When Na2ThSb2 (space group P-3m1) is calculated with HSE06 hybrid DFT, the calculated bandgap is 1.25 eV.
When Cu2ZnSnS4 (space group I-4) (+2.4% biaxial strain in the (001) plane) is calculated with revPBE0, the calculated bandgap is 1.91 eV.
When Zn₂SSe (space group C2, no. 5) is calculated with DSH, the calculated bandgap is 3.29 eV.
We ran WC on Sc4GaC2Sb (space group P-6m2) and found that its calculated bandgap is 0.00 eV.